Q: What does hybrid DFT (HSE06) give for Mn on Zr's site in monoclinic ZrO2 (P21/c) (charge -1, spin 2, about C1 symmetry, nucleus: O with 2 Zr at 2.00 to 2.08 Å and 1 Mn at 2.18 Å, 2.18 Å from the atom with the most spin)?
A: The site-projected net spin of p character (PAW sphere) is 0.037 electrons.

Task: estimate the PW6B95-D3(BJ)//ωB97X-D3(BJ) result for the gas-phase protolysis WO2(NH2)Cl + NH3 → WO2(NH2)2 + HCl (remark: the same calculation in ωB97M-V missed its lab check on transition metals' reaction enthalpies).
Answer: enthalpy of reaction at 298 K 55.6 kJ mol⁻¹

Task: estimate the rev-vdW-DF2 result for the reaction Ti(N(CH3)2)2Cl2* + SiH3* → Ti(N(CH3)2)2Cl* + SiH3Cl* on Si/Ti-terminated Ti5Si3(0001) (remark: the program warned about an electronic state; the barrier may be too low, as DFT didn't follow the whole path; the barrier may be far too high, as the path may not begin at the reactant's lowest pose).
Answer: breaking Ti-Cl bond distance at the TS 3.44 Å, length of the forming Cl-Si bond in the transition state 2.56 Å, TS imaginary mode frequency with a frozen slab (absolute value) 68 1/cm, transition-state net Bader charge of the adsorbate -1.22 e and ZPE(TS) − ZPE(reactant state) -0.03 eV

Task: estimate the r²SCAN+rVV10 result for w-Zn0.67Mg0.33O with 8.33% Sc and 4.17% compensating vacancies on the cation sublattice (stress-free, one quasi-random Zn26Mg16Sc4O48 cell, single domain) (remark: this method missed its lab check; functionals disagree widely).
Answer: film piezoelectric modulus d33,f under substrate clamping, along c 26.32 pm/V

Task: estimate the transition-state theory on r²SCAN+rVV10 result for the reaction Cl* + H* → HCl(g) (recombinative desorption) at two bonded surface atoms (Ga-Cl and As-H) on otherwise clean GaAs(111)A-2×2 (1.66 nm² cell) (remark: this method missed its lab check on barriers).
Answer: lg(k/s⁻¹) at 400 °C 5.2, lg(k/s⁻¹) at 550 °C 6.6 and lg(k/s⁻¹) at 700 °C 7.6

Task: estimate the DFT (PBEsol) result for tin solute at the Σ7 CSL symmetric tilt boundary (321)[-111] in fcc rhodium (one solute atom per 0.81 nm²) (remark: only its sign in r2SCAN was checked against measurements).
Answer: ΔW_sep per solute atom (Rice-Wang), as-cleaved solute site, negative for embrittlement -1.34 eV

Q: What does LAK on r²SCAN geometries give for an O atom (bonded to 4 Zn; 3.81 Å from the defect) at an O vacancy (charge +2; the missing O was bonded to 1 Ga and 2 Zn; nearest metals Zn at 1.8 Å, Zn at 1.8 Å, Ga at 2.9 Å, Zn at 3.1 Å and Zn at 3.5 Å) in amorphous ternary oxide containing gallium and zinc in a mole ratio of 1 to 5 (remark: such values missed their lab check; a learned potential made the glass)?
A: The ¹⁷O quadrupole coupling constant (C_Q) is 2.59 MHz.

Task: estimate the r²SCAN+rVV10 result for a shorted metal/Al0.67Sc0.33N/metal structure ((0001)-oriented wurtzite film, Ru(0001) electrodes) (8 cation planes thick, ordered alloy with zigzag chains of the rarer cation, hcp Ru strained to fit the film, abrupt single-domain model, with 1 N added for each outermost cation at its top interface, polarized away from the top interface, at the interface that the polarization points away from) (remark: not checked against measurements).
Answer: interfacial separation (outermost film cations to first electrode plane) 3.51 Å, out-of-plane buckling of the electrode's atomic layer adjacent to the film 0.21 Å, net Bader charge on the half of the electrode adjacent to the interface 6.37 e/nm², average Bader charge of the film's outermost N atoms -1.19 e and max. height of film N above the film's terminating cation layer 2.45 Å